Computed values

1. In₂Rb₂As₂O in C2/m: SevenNet-l3i5+D3(BJ) (machine-learned potential) ΔHf -0.72 eV atom⁻¹
2. Sr₃OTe₂ in P-3m1: DFT-PBEsol ΔHf -1.87 eV atom⁻¹
3. GaAlMgO₄ in Cmc2₁: MACE-MPA-0+D3(BJ) (machine-learned potential) ΔHf -2.71 eV atom⁻¹
4. PtSnHfSeS₅ in P1: vdW-DF-cx (remark: doubtful: it includes the strain energy of another functional's geometry) ΔHf -0.81 eV atom⁻¹
5. PtYGe₃ in I4mm: DFT (r2SCAN) ΔHf -0.60 eV atom⁻¹
6. Ga₃VZr₂ in R-3m: PET-OMat-S (machine-learned potential) ΔHf -0.45 eV atom⁻¹
7. discandium carbide in Fd-3m: hybrid DFT (HSE06) (remark: doubtful: it includes the strain energy of another functional's geometry) ΔHf -0.63 eV atom⁻¹
8. VZrHfN₂ in R3m: DFT-PBEsol ΔHf -1.41 eV atom⁻¹
9. NiFeRh₄La₂B₂ in I4/mmm: SevenNet-l3i5 (machine-learned potential) ΔHf -0.51 eV atom⁻¹
10. Mg5Zr3 in I4/mmm: hybrid DFT (HSE06) (remark: doubtful: it includes the strain energy of another functional's geometry) ΔHf 0.11 eV atom⁻¹
11. SrSiAsP in I212121: r²SCAN+D3(BJ) ΔHf -0.80 eV atom⁻¹
12. In₄AgNi in P4/mmm: DFT-PBEsol ΔHf -0.09 eV atom⁻¹
13. InAl3O6 in Cm: DFT (LDA) (remark: doubtful: it includes the strain energy of another functional's geometry) ΔHf -2.92 eV atom⁻¹
14. CdSiPAs in I2₁2₁2₁: LAK (remark: doubtful: it includes the strain energy of another functional's geometry) ΔHf -0.24 eV atom⁻¹
15. CaSiTeO₆ in P-6c2: mBEEF ΔHf -2.40 eV atom⁻¹
16. GaAlPSb in Pmm2: DFT (r2SCAN) ΔHf -0.36 eV atom⁻¹